First-principles data

PBEsol ΔSCF on r²SCAN+rVV10 geometries gives a surface Ta atom (bonded to 10 Ta, and to N of the adsorbate; 0.2 Å above the adsorbate-free surface's top heavy atom; one of 2 alike) beside reacted N2O (split into N2 (on Ta) and O (on Ta)) on pristine Ta(110) (coverage 0.81 per nm²) (remark: other products may be lower) a BE(Ta 4f7/2) relative to the Fermi edge with single-line experimental calibration of 22.39 eV and a Ta 4f7/2 binding energy shift relative to the substrate peak of 0.82 eV.

PBEsol ΔSCF on r²SCAN+rVV10 geometries predicts that a surface Ta atom (bonded to 5 N, and to O of the adsorbate; 0.7 Å below the adsorbate-free surface's top heavy atom; one of 2 alike) beside intact adsorbed W(CO)6 on adsorbate-free cubic-phase TaN(100) with structural distortion (coverage 0.65 per nm²) (remark: its lab check passed, but had no case like this; the thin slab distorts; the surface is metastable, as it has a lower form; a lower magnetic state wasn't used; the slab is probably too thin, so it may be 0.4 eV off; its calibration, in a metal, may not carry over) has a BE(Ta 4f7/2) relative to the Fermi edge with single-line experimental calibration of 23.90 eV.